First-principles data

compound, case, functional, remark, result
aqueous cleavage of the Al-O bond of [Al(OH)3-OSi(OH)3]⁻ (a cluster model of a silicate of Al) by water, "3 further explicit waters, in pure water, hydrolysis", ωB97M-V/C-PCM//B3LYP-D4, "this method missed its lab check; includes the metal's uptake of water; the metal may hold too few waters; forms with a further bridge, which can be much lower, were left out", G(TS) − ΣG(isolated reactants) for Al–O bond cleavage at 25 °C 49.7 kJ mol⁻¹
"aqueous cleavage of the Zn-O bond of Zn(OH)(H2O)2-OIn(OH)2(H2O) (a cluster model of an oxide of In, Ga, Zn or Sn, such as IGZO or ITO) by acid hydrolysis with H3O⁺", "3 further explicit waters, etchant at 1 mol/L, hydrolysis", ωB97M-V/SMD//B3LYP-D4, "this method missed its lab check; includes the metal's uptake of water; the metal may hold too few waters; forms with a further bridge, which can be much lower, were left out", G(TS) − ΣG(isolated reactants) for Zn–O bond cleavage at 25 °C -29.9 kJ mol⁻¹
the aqueous cleavage of the Zr-N bond of Zr(OH)3-NH2 (a cluster model of the oxidised surface of a nitride of Zr) by acid hydrolysis with H3O⁺, "3 further explicit waters, etchant at 1 mol/L, hydrolysis", PBE0-D3(BJ)/SMD//B3LYP-D4, this method missed its lab check; includes the metal's uptake of water; the metal may hold too few waters, "transition-state Gibbs energy measured from the separated reactants, for breaking of the Zr-N bond and transfer of H, 25 °C -53.9 kJ mol⁻¹; relative free energy of the product complex (PC) at 25 °C, with the sum of the isolated reactants set to zero -116.1 kJ mol⁻¹"
the aqueous cleavage of the Ge-Ge bond of GeH2(GeH3)-GeH3 (a cluster model of germanium) by F⁻, "no further explicit waters, etchant at 1 mol/L, direct path with no adduct", DLPNO-CCSD(T)/CBS//B3LYP-D4 plus ωB97M-V/SMD solvation, "this method missed its lab check; no saddle was found, so a constrained structure stands in for it; with so few waters the separated reactants lie too high, so the etchant seems too reactive", "Gibbs energy of the transition state relative to the separated reactants (Ge-F forms and Ge-Ge breaks, 25 °C) 63.7 kJ/mol"
neutral hydrolysis of the Zr–N bond of Zr(OH)3-NHZr(OH)3 (a model cluster for the oxidized zirconium nitride surface) in water, "3 further explicit waters, in pure water, hydrolysis", LC-ωPBE-D3(BJ)/SMD//B3LYP-D4, "this method missed its lab check; no saddle was found, so a constrained structure stands in for it; includes the metal's uptake of water; the metal may hold too few waters; forms with a further bridge, which can be much lower, were left out", G(TS) − ΣG(isolated reactants) for Zr–N bond cleavage at 25 °C -92.6 kJ mol⁻¹
"aqueous cleavage of the Sn-O bond of Sn(OH)3-OIn(OH)2(H2O) (a cluster model of an oxide of In, Ga, Zn or Sn, such as IGZO or ITO) by water", "3 further explicit waters, in pure water, hydrolysis", r2SCAN-D4/SMD//B3LYP-D4, "this method missed its lab check; includes the metal's uptake of water; the metal may hold too few waters; forms with a further bridge, which can be much lower, were left out", "G(TS) − ΣG(isolated reactants) for Sn–O bond cleavage at 25 °C -62.5 kJ mol⁻¹; relative free energy of the product complex (PC) at 25 °C, with the sum of the isolated reactants set to zero -77.6 kJ mol⁻¹"
the aqueous oxidation of the Ge-Ge bond of GeH(GeH3)2-GeH3 (a cluster model of germanium) by peracetic acid, "3 further explicit waters, etchant at 1 mol/L, one-step oxidation", r2SCAN-D4/SMD//B3LYP-D4, this method missed its lab check, "GTS − G_reactants (separated reactants) for making 2 Ge-O bonds, breaking Ge-Ge and O-O and transferring H, at 25 °C 89.4 kJ mol⁻¹"
reaction of aqueous OH⁻ with Si(SiH3)3-Cl (a cluster model of Si after halogen etching) that breaks the Si-Cl bond, "2 further explicit waters, etchant at 1 mol/L, direct path with no adduct", r2SCAN-D4/SMD//B3LYP-D4, "this method missed its lab check; no saddle was found, so a constrained structure stands in for it", free-energy barrier from the separated reactants for Si–O bond formation and Si–Cl bond cleavage with hydrogen transfer at 25 °C 33.7 kJ mol⁻¹
the aqueous cleavage of the Hf-N bond of Hf(OH)3-NHHf(OH)3 (a cluster model of the oxidised surface of a nitride of Hf) by acid hydrolysis with H3O⁺, "3 further explicit waters, etchant at 1 mol/L, hydrolysis", r2SCAN-D4/SMD//B3LYP-D4, "this method missed its lab check; the vibrations don't confirm a saddle; includes the metal's uptake of water; the metal may hold too few waters; forms with a further bridge, which can be much lower, were left out", G(TS) − ΣG(isolated reactants) for Hf–N bond cleavage at 25 °C -133.3 kJ mol⁻¹
"aqueous cleavage of the Ga-O bond of Ga(OH)2(H2O)-OZn(OH)(H2O)2 (a cluster model of an oxide of In, Ga, Zn or Sn, such as IGZO or ITO) by water", "3 further explicit waters, in pure water, hydrolysis", LC-ωPBE-D3(BJ)/SMD//B3LYP-D4, "this method missed its lab check; includes the metal's uptake of water; the metal may hold too few waters; forms with a further bridge, which can be much lower, were left out", G(TS) − ΣG(isolated reactants) for Ga–O bond cleavage at 25 °C 36.9 kJ mol⁻¹